Computed values

Formula & Symmetry & Method & Result \\
\hline
Y2Ti2O5Se2 & I4/mmm & r2SCAN shifted to the HSE06 gap & refractive index extrapolated to infinite wavelength 2.50; optical dielectric constant 6.27; refractive index at 589 nm 2.83; optical birefringence (λ → ∞) 0.109; refractive-index anisotropy at 589 nm 0.202; threshold energy for direct absorption of 1 per micrometer 2.10 eV \\
Nb2TeSe8 & I422 & r2SCAN+rVV10 & DOS(EF) (with SOC) 0.14 per eV per atom \\
SrMg5Al2 & Immm & DFT (r2SCAN) & absorption cross section per particle volume (C_abs/V) for a small sphere immersed in water, 400 to 700 nm 11 μm²/μm³; absorption cross section per particle volume (C_abs/V) for a small sphere immersed in water, 700 to 1350 nm 4.0 μm²/μm³ \\
BaPd4Ga6 & P-6m2 & DFT (r2SCAN) & elastic tensor component C11 145 GPa; elastic tensor component C12 74.4 GPa; elastic tensor component C13 82.1 GPa; elastic tensor component C33 149 GPa; elastic tensor component C44 40.4 GPa \\
Cs2AgAuBr2Cl4 & I4/mmm & r2SCAN+rVV10 & effective mass of electrons in the (001) plane 0.30 mₑ \\
Na2Ag2NiCl6 & C2/m & r2SCAN+U+rVV10 & conduction-band effective mass 26.00 mₑ \\
Ag6PtF12 & R-3 & hybrid DFT (HSE06) & calculated band-gap energy 0.0 eV \\
SrFeN2 & P-1 & hybrid DFT (HSE06) & calculated band-gap energy 1.0 eV \\